Computed values

clean tungsten (110) surface, trimethylaluminium adsorbed on a full inhibitor layer of butanethiol (bound by BuSH → C4H9* + S* + ½ H2; 2.7 per nm²), less one molecule per cell,, slab cell with a surface area of 1.48 nm² by r2SCAN+rVV10 => minimum interatomic distance between Al of the adsorbed molecule and W of the substrate surface 2.69 Å, h(Al) of the precursor above the uppermost heavy atom of the unperturbed layer -2.2 Å, net charge of the adsorbed molecule by Bader charge analysis -0.04 e